First-principles data

DD-r2SCAN predicts that the Co$_{Hf}$ defect in monoclinic HfO$_{2}$ in P2$_{1}$/c, monoclinic (total spin moment of 5 μB in the 0 charge state and 4 μB in the -1 charge state) (remark: the same atoms are lower as another defect) has a mass-weighted structural difference ΔQ = (Σ m$_{i}$ ΔR_i²)^½ between charge states 0 and -1 of 3.42 amu^½ Å and a maximum atomic displacement between charge states 0 and -1 of 0.24 Å.